{"compound": "Re(0001) (clean surface)", "system": "ordered monolayer of the carboxylic acid C11H5F17O2 (R-COOH → RCOO* + ½ H2, R = 1H,1H,2H,2H-perfluorodecyl), 2.54 molecules per square nanometre, with 1 in the computational cell", "method": "rev-vdW-DF2", "remark": "this kind of calculation missed its lab check; such tilts were far too large", "tail tilt angle θ from the surface normal [deg]": 54}